Simulation summary

HfZrO (space group P2_1/c) by r2SCAN => net spin moment 0.00 μB per atom
Cu8Sn3AsS12 (space group P1) by B3LYP => enthalpy of formation -0.37 eV per atom
Sm3Rh8Sn4 (space group Fm-3m) by r2SCAN (remark: 4f moments left out) => net spin moment 0.00 μB per atom
CaFe2O4-type BaGd2O4 by r2SCAN => enthalpy of formation -3.48 eV per atom
ScZr2Sn (space group Cmcm), (041) surface by r2SCAN => surface energy 1.40 J/m2
In3PS3 (space group Pmn21) by DD-RSH-CAM with spin-orbit coupling => calculated band gap 2.14 eV
2H delafossite copper gallium oxide by r2SCAN => net spin moment 0.00 μB per atom
Zr3GeO8 (space group I-42m) by r2SCAN+rVV10 => bulk modulus K 224 GPa
Ir3Si5 (space group P21/c), neutral Ir vacancy by r2SCAN => change in total supercell magnetisation on introducing a vacancy 0.00 Bohr magnetons
ordered In2Se0.5S2.5 (space group Pmmn) by r2SCAN+rVV10 => density 4.77 g/cm3, signed distance to the hull of all other phases (positive above) 69 meV per atom, energy of cohesion 3.55 eV per atom
Ti2Ge (space group P-62m), (11-21) slab by the study of adsorption in HSE06 (starting from r2SCAN's structures) => HSE06 adsorption energy of OH -2.90 eV, HSE06-calculated chlorine adsorption energy ΔE_Cl -3.14 eV, HSE06-calculated ΔE_Cl* − ΔE_OH* -0.238 eV
Mg32MnRh31Si32 (space group Cm) by r2SCAN => atomic volume 15.3 Å3/atom